First-principles data

Compound	Space group	Case	Method	Remark	Energy of formation [eV]
trigonal Cd₅Zn₃S₈	P3m1, no. 156	point defect v_{Zn}⁰ (site 3 of 3), 48-atom simulation cell, with respect to the elemental phases	DFT (LDA)	doubtful: it includes the strain energy of another functional's geometry	4.15
triclinic Sr₂IrPdO₆	P-1, no. 2	point defect v_{Sr}⁰, 30-atom simulation cell, with respect to the elemental phases	PET-OMat-S (machine-learned potential)	-	6.68
TaW2MoSi8	C2/m	neutral C interstitial, 36-atom cell, from the pure elements	PET-MAD-S 1.6 (machine-learned potential)	-	3.37
orthorhombic Pb₆SnS₇	Immm, no. 71	point defect Cuᵢ⁰, 28-atom simulation cell, with respect to the elemental phases	OFR2	doubtful: it includes the strain energy of another functional's geometry	1.08
monoclinic Hf₇ZrN₆	Pm, no. 6	point defect v_{N}⁰ (site 5 of 6), 28-atom simulation cell, with respect to the elemental phases	DFT (PBEsol)	-	3.76
ScNi2P2	I4/mmm	neutral Sc-on-Ni antisite, 25-atom cell, from the pure elements	DFT (PBEsol)	-	1.97
tetragonal BaWO₄	-	point defect v_{W}⁰, 24-atom simulation cell, with respect to the elemental phases	DFT (LDA)	doubtful: it includes the strain energy of another functional's geometry	17.88
hexagonal Hf₅Pt₃	P6₃/mcm, no. 193	point defect v_{Hf}⁰ (5-fold site), Hf-rich limit, 32-atom supercell	PET-MAD-S 1.6 (machine-learned potential)	-	3.14
hexagonal Ti₂RhPdGa₂	P-6m2, no. 187	point defect v_{Ga}⁰ (next to 3 Pd, 2 Rh and 6 Ti), 36-atom simulation cell, with respect to the elemental phases	DFT (r2SCAN)	-	2.15
rhombohedral In₃Ga₃Al₂As₈	R3m, no. 160	point defect In_{Ga}⁰ (site 1 of 3), 64-atom simulation cell, with respect to the elemental phases	MACE-MPA-0 (machine-learned potential)	-	0.22
trigonal FrMnO₆At	P312, no. 149	point defect Frᵢ⁰, 27-atom simulation cell, with respect to the elemental phases	DFT (PBEsol)	not the ground state	-2.23
cubic La₆Ga₂NO	Fm-3m, no. 225	point defect Laᵢ⁰, 30-atom simulation cell, with respect to the elemental phases	DFT (r2SCAN)	-	3.12
YAg7Al5	C2	neutral Ag-on-Al antisite (site 3 of 3), 26-atom cell, from the pure elements	MACE-MPA-0 (machine-learned potential)	-	0.25
Y4BiTe3	I4/mmm	neutral Bi-on-Te antisite (site 1 of 2), 40-atom cell, from the pure elements	DFT (PBEsol)	-	0.73
Ti2NbSn	Ama2	neutral Ti vacancy (site 1 of 2), 32-atom cell, from the pure elements	hybrid DFT (HSE06)	doubtful: it includes the strain energy of another functional's geometry	1.80
monoclinic TiGe₃O₈	P2/m, no. 10	point defect v_{Ti}⁰, 48-atom simulation cell, with respect to the elemental phases	DFT (PBEsol)	doubtful	15.04